With vdW-DF-cx, we obtain for the (11-20) surface of RbLi2BiCl6 (R-3) (9.9 Å film) a theoretical band gap of 2.74 eV. Calculations on substitutional silicon on the gallium site (SiGa) (site 1 of 4) in ordered GaP0.75As0.25 (Pm) (1 out of 16) with HSE06 (remark: doubtful: it includes the strain energy of another functional's geometry) yield a substitution energy of 1.37 eV. With BLYP, we obtain for BaPd3Ga4 (P4/mmm) a formation energy of -0.59 eV/atom. With r²SCAN+SOC, we obtain for a (100) slab of HfAu4Ga (Cmmm) (film 7.3 angstroms in thickness) an average DOS within approximately ±0.2 eV of the Fermi level of 0.440 states/eV per atom. With r2SCAN, we obtain for neutral silicon on the germanium site (SiGe) (site 3 of 4) in ordered Ge0.8Si0.2 (C2/m) (periodic cell with 30 atoms) a mean radial shift ⟨Δr⟩ of the defect's first neighbours (negative if inward) of -0.041 Å and a maximum host-atom displacement of 0.042 Å. With r2SCAN, we obtain for a (100) slab of TiMn2Ga5 (I4/mmm) (film 3.8 angstroms in thickness) an average DOS within approximately ±0.2 eV of the Fermi level of 0.549 states/eV per atom, a spin polarization near the Fermi level of -17.88 % and a maximum local spin moment of 4.199 μB. Calculations on PtTe (R-3m) with LDA (VWN) yield an average DOS within approximately ±0.4 eV of the Fermi level of 0.466 states/eV per atom. With G0W0+BSE, we obtain for HfP2O6F2 (P-3m1) a binding energy Eb of the lowest-energy direct exciton of 1.440 eV and a 589 nm refractive index with excitonic contributions included of 1.612. Calculations on a (100) surface slab of TaGeSb (roughly 7 angstroms thick, using the ordered phase's crystallographic axes, outermost tantalum atoms replaced by niobium) with HSE06 yield a theoretical band gap of 0.00 eV. Calculations on a (0001) slab of Ta2MoCo9 (P-3m1) (film 6.2 angstroms in thickness) with PBEsol+SOC yield a theoretical band gap of 0.00 eV. Calculations on the (100) surface of ScNbCo2Sb2 (Pmn21) (10.5 Å film) with r²SCAN+rVV10 yield a γ_surf of 2.08 J m-2. With evGW0@r²SCAN, we obtain for CdZn2Te3 (C2221) a theoretical widest band gap in the vicinity of the Fermi level of 2.014 eV and a theoretical HOMO-LUMO gap of 2.014 eV. Calculations on a (101) surface slab of W2Mo (≈12-Å-thick layer, film plane {310} in the underlying cubic frame, outermost W exchanged for V) with r2SCAN yield a work function of 3.83 eV. With HSE06, we obtain for a neutral silver-site vacancy (VAg) in La5Ag2Zn (I4/mcm) (vs. pure elements, 32 atoms/cell) (remark: doubtful: it includes the strain energy of another functional's geometry) a formation energy of 1.02 eV. With HSE06, we obtain for MgZnSSe (P63mc) a theoretical Eg^dir of 3.106 eV. With r2SCAN, we obtain for a neutral Sr vacancy in SrCa2YSe4 (P2/m) (32-atom cell) an average DOS within approximately ±0.4 eV of the Fermi level of 0.206 states/eV per atom. With PET-OMat-S (machine-learned potential), we obtain for the (101) surface of Mg5Pt3 (I4/mcm) (7.0 Å film) a γ_surf of 1.04 J m-2. With LDA, we obtain for a (010) slab of HfNiGe (Pnma) (film 3.8 angstroms in thickness) an average DOS within approximately ±0.2 eV of the Fermi level of 0.634 states/eV per atom. With TM, we obtain for cubic Sc2O3 (Ia-3) a theoretical widest band gap in the vicinity of the Fermi level of 4.023 eV and a theoretical HOMO-LUMO gap of 4.023 eV. Experimentally, it has a band gap of 6.0 eV (cubic). With r2SCAN, we obtain for a neutral zirconium-site vacancy (VZr) (site 1 of 2) in MgZr3Pd12 (P4/mmm) (periodic cell with 32 atoms) an average DOS within approximately ±0.4 eV of the Fermi level of 0.679 states/eV per atom. Calculations on Mg3LuSc2N3O3 (C2/m) with PBEsol yield a mh* (harmonic average over directions) of 0.253 m_e, a Voigt–Reuss–Hill shear modulus of 136.6 GPa, a Young's modulus E in the Hill approximation of 326.0 GPa, a highest Γ-point phonon frequency of the simulation cell of 617.4 cm⁻¹, a mixing energy relative to MgScNO and MgLuNO in the P4/mmm structure of 7.261 meV per atom and a Poisson's ratio νH in the Hill approximation of 0.194. Calculations on substitutional silver on the palladium site (AgPd) (next to 4 Hf and 8 Pd) in HfPd6Al (P4/mmm) (1 out of 24) with PBEsol (remark: doubtful) yield an average DOS within approximately ±0.4 eV of the Fermi level of 0.423 states/eV per atom. Calculations on neutral mercury on the copper site (HgCu) in Cu2HgO4 (I41/amd) (periodic cell with 28 atoms) with r2SCAN yield a total magnetization of the cell of 1 μB and a maximum local spin moment of 0.225 μB. With HSE06, we obtain for N substituting for O in Y2BiO2 (I4/mmm) (1 in 10) (remark: doubtful) an average DOS within approximately ±0.4 eV of the Fermi level of 0.119 states/eV per atom.